First-principles data

crystal & space group & system & method & remark & lowest optical phonon frequency at Γ (imaginary shown as negative) [cm^-1] \\
\hline
orthorhombic Mg4 Ni1 Sc4 Zn1 & Cmmm, orthorhombic & - & SevenNet-l3i5 (machine-learned potential) & doubtful: it relaxed to a cell whose proportions differ from the given one's by over 8% & 49.97 \\
monoclinic O8 P2 Sr1 Ta1 & C2/m, monoclinic & ε$_{biax}$ = +2% in the (001) plane, all other strains zero & PET-OMAD-S (machine-learned potential) & - & 52.74 \\
3R-NbSe$_2$ & - & (0001)-plane biaxial strain: -0.5% & rVV10 & - & 124.0 \\
tetragonal Co1 Pt8 & I4/mmm, tetragonal & - & EAM (force field) & - & 82.07 \\
triclinic Al1 C1 Cl4 Cu1 O1 & P-1, triclinic & -1% [100] uniaxial strain & PET-OMat-S+D3(BJ) (machine-learned potential) & - & 41.01 \\
Sn6GeSi3 & R3m & - & PET-OMAD-S (machine-learned potential) & - & 16.24 \\
orthorhombic Ba2 Cu1 O3 & Immm, orthorhombic & +1% [001] uniaxial strain & r2SCAN meta-GGA & - & 88.33 \\
tetragonal Pt2 S1 Se1 & P-4m2, tetragonal & -2% [110] uniaxial strain & PET-OMAD-S (machine-learned potential) & - & 94.58 \\
Nb6C2ON3 & Cm & +2.4% biaxial strain in the (001) plane & SevenNet-l3i5 (machine-learned potential) & - & 124.0 \\
tetragonal N3 V4 & I4/mmm, tetragonal & - & GGA-PBEsol & - & 148.0 \\
half-Heusler TiRhSb & - & - & vdW-DF & - & 194.4 \\
orthorhombic Br1 In1 S1 & Pmn2$_1$, orthorhombic & - & BEEF-vdW & - & 33.40 \\
tetragonal Cu4 Pt5 & I4/mmm, tetragonal & - & r2SCAN meta-GGA & - & 79.05 \\
tetragonal In2 Se4 Zn1 & P-42m, tetragonal & (001)-plane biaxial strain: -1% & GGA-PBEsol & - & 53.15 \\
SrGeCl & R-3m & - & PET-MAD-S 1.6 (machine-learned potential) & - & 60.82 \\
Ti2TaW3 & P3m1 & - & MACE-MPA-0 (machine-learned potential) & - & 120.2 \\